Crystal; Space group; Case; Functional; Remark; Result
Nb3VC2N2; Pmm2; -; DFT-PBEsol; -; heat of formation -0.9 eV per atom
LiBa4CuC2O10; I-42m; +0.75% uniaxial strain along [100]; DFT-PBEsol; -; "strain energy 0.292 meV atom⁻¹; σ (uniaxial, tension positive) 0.907 GPa"
ScHf4Ti; Amm2; -; TM; -; volume per atom 21 Å^3/atom
FeGa2Te4; P-42m, #111; uniaxial ε_[001] = -3.6%, ε⊥ = 0; HISS; not the ground state; magnetization M 0.6 μ_B/atom